Calculated properties

CaCdSn4Cu2O8 in I4mm, tetragonal / DFT (LDA) (remark: doubtful: it includes the strain energy of another functional's geometry) / ΔH_mix relative to CaSn2CuO4 (P4mm) and CdSn2CuO4 (P4mm) 0.230 meV atom⁻¹